Compound	Space group	Case	Functional	Remark	Surface formation energy [J m⁻²]
SrHSBr(11-20) surface	P6_3mc, #186	film thickness 9.3 Å	rev-vdW-DF2	doubtful: it includes the strain energy of another functional's geometry	0.37
KMnSbI6	P312	(11-20) surface, 7.6 Å film	MACE-MPA-0 (machine-learned potential)	-	0.05
ordered Cd0.8Zn0.2Te(010) surface	Cm, #8	film thickness 6.8 Å	r2SCAN	-	0.29
Mn2CoZn(110) surface	F-43m, #216	film thickness 4.0 Å	MACE-MPA-0 (machine-learned potential)	-	1.55
Rb2ReCl6(111) surface	Fm-3m, #225	film thickness 23.0 Å	HSE06	not the ground state	0.06
Sc2Rh4ZnSn(10-10) surface	R-3m, #166	film thickness 6.4 Å	PBEsol	-	2.04
YWN3(100) surface	Ama2, #40	film thickness 7.5 Å	HSEsol	doubtful: it includes the strain energy of another functional's geometry	1.48
TiV2Si6	C222	(001) surface, 12.8 Å film	HSE06	doubtful: it includes the strain energy of another functional's geometry	2.49
TiNbCAs(11-20) surface	P-3m1, #164	film thickness 4.9 Å	HSE06	doubtful: it includes the strain energy of another functional's geometry	2.38
BaPtTeO6	P312	(11-20) surface, 5.3 Å film	optPBE-vdW	doubtful: it includes the strain energy of another functional's geometry	1.19
ZrPbO4(100) surface	I4_1md, #109	film thickness 10.4 Å	HSE06	-	0.98
La2Y2Ge2O(100) surface	I4/mmm, #139	film thickness 9.1 Å	PBEsol	-	1.11